Simulation summary

orthorhombic ScCmO₃ (Pnma) by r2SCAN shifted to the HSE06 gap => static index of refraction (electronic only) 2.07, optical permittivity ε_opt 4.30, 589 nm refractive index 2.11, birefringence Δn at long wavelengths 0.042, refractive-index anisotropy at 589 nm 0.045, Abbe number (νd) 44
orthorhombic intermetallic Y₂Ni₃ (Immm) by r²SCAN => CIELAB lightness L* 81, CIELAB a* 1, b* 2, chroma (C*ab) 2
monoclinic Y₂ZnO₄ (yttrium zinc oxide) (C2/m) by r²SCAN => conduction-band effective mass 0.59 m0
tetragonal Sr₂MgPt₄Ge₃ (strontium magnesium platinum germanide) (P4̄m2) by r²SCAN => spectral width of the indefinite-permittivity range 0.00 eV, average interband contribution to Im(ε) in the 800–2500 nm range 33
Rb3TbEr2S6 (C2/m) by r2SCAN+rVV10 => average Bader volume per Rb atom 26.9 Å^3, average Bader volume per Tb atom 16.2 Å^3, average Bader volume per Er atom 15.0 Å^3, average Bader volume per S atom 32.0 Å^3
C3H6N2O (I41/a) by HSE06 => computed minimum direct energy gap 6.64 eV, computed band gap with SOC 6.56 eV
monoclinic KYbBr₃ (potassium ytterbium bromide) (Cm) by r2SCAN+rVV10 => m*_DOS (electrons) 0.38 m0, CB effective density of states at room temperature 6e+18 cm⁻³, energy separation between the two lowest conduction bands 0.85 eV, hole eff. mass 38 m0, hole DOS mass mdh 36 m0, valence-band effective DOS at room temperature 5.4e+21 cm⁻³
orthorhombic AlGa₂Pt₂NiTi₃ (Amm2) by r²SCAN => Ga 4s orbital occupancy per atom 1.2, band center ε_4s − EF of occupied Ga states -7.27 eV, Ga 4p orbital occupancy per atom 2.5, band center ε_4p − EF of occupied Ga states -3.58 eV, Al 3p orbital occupancy per atom 2.5, band center ε_3p − EF of occupied Al states -3.56 eV
monoclinic ZrRb₂Si₂O₇ (P2₁/m) by r²SCAN => m*_DOS (electrons) 1.4 m0, CB effective density of states at room temperature 4.3e+19 cm⁻³, energy separation between the two lowest conduction bands 0.14 eV, hole eff. mass 2.4 m0, hole DOS mass mdh 3.6 m0, valence-band effective DOS at room temperature 1.7e+20 cm⁻³
triclinic TlCsGeO₂Se (P1̄) by r2SCAN+rVV10 => average Bader volume per Cs atom 36.3 Å^3, average Bader volume per Tl atom 31.7 Å^3, average Bader volume per Ge atom 10.6 Å^3, average Bader volume per O atom 17.6 Å^3, average Bader volume per Se atom 35.8 Å^3
rhombohedral Na₆OsO₆ (sodium osmium oxide) (R3̄) by r²SCAN => formation energy -1.55 eV atom⁻¹
orthorhombic intermetallic Y₂Co₃Al₉ (Cmcm) by r²SCAN => electric field gradient Vzz at Y -1.50 ×10²¹ V/m², yttrium electric field gradient (EFG) asymmetry parameter 0.91
monoclinic LiY₂OsO₆ (lithium yttrium osmium oxide) (P2₁/c) by r2SCAN shifted to the HSE06 gap => n(589 nm) at 5° from c 2.22, 589 nm refractive index along an indicatrix axis inclined at 36° to a 2.28, RI at 589 nm (vibration direction 16° from b) 2.38
tetragonal Cu₂ZnMnS₄ (copper zinc manganese sulfide) (I4̄2m) by r²SCAN => CIELAB lightness L* 40, CIELAB a* -5, b* -22, chroma (C*ab) 23
orthorhombic MgSe₂O₅ (magnesium diselenite) (Pbcn) by r²SCAN => conduction-band effective mass 1.30 m0
cubic intermetallic NbMo₂Cr (F4̄3m) by r²SCAN => plasma frequency ωp 5.70 eV, Fermi-surface rms average of vF 6.62 ×10⁵ m/s, ρ0 × λ 10.8 ×10⁻¹⁶ Ω m², spin polarization of the current -59 %
TiNbMoMn (F-43m) by r²SCAN => average Bader volume per Ti atom 10.6 Å^3, average Bader volume per Nb atom 16.2 Å^3, average Bader volume per Mo atom 20.4 Å^3, average Bader volume per Mn atom 15.4 Å^3
KCaBiCl6 (P-31c) by r2SCAN+rVV10 => average Bader charge of K 0.88 e, average Bader charge of Ca 1.60 e, average Bader charge of Bi 1.77 e, average Bader charge of Cl -0.71 e
tetragonal intermetallic Sc₂CoNiGa₁₀ (P4/mmm) by r²SCAN => worst-axis ρ0λ 39.8 ×10⁻¹⁶ Ω m²
TiNiSi (F-43m) by r²SCAN => energy separation between the two highest valence bands 0.00 eV
triclinic ScAlV₂O₆ (scandium aluminum vanadium oxide) (P1) by r2SCAN+U shifted to the HSE06 gap => static index of refraction (electronic only) 2.12, optical permittivity ε_opt 4.50, 589 nm refractive index 2.23, birefringence Δn at long wavelengths 0.085, refractive-index anisotropy at 589 nm 0.128, direct-transition absorption onset at α = 1 × 10⁴ cm⁻¹ 2.64 eV
monoclinic Rb₃TiSe₃ (rubidium titanium selenide) (C2/m) by r2SCAN+rVV10 => energy separation to the next valence band of the same spin 1.93 eV
tetragonal intermetallic MoPd₃Pt₄ (I4/mmm) by r²SCAN => electric field gradient Vzz at Mo -1.52 ×10²¹ V/m², molybdenum electric field gradient (EFG) asymmetry parameter 0.00, modulus of the molybdenum nuclear quadrupole coupling e²Qq/h 0.808 MHz, highest-frequency Mo NQR line 0.243 MHz
tetragonal LiAg₂NbSe₄ (lithium silver niobium selenide) (P4̄2m) by r2SCAN+rVV10 => distance between the nearest niobium and selenium atoms 2.45 Å, distance between the nearest lithium and selenium atoms 2.54 Å, distance between the nearest silver and selenium atoms 2.62 Å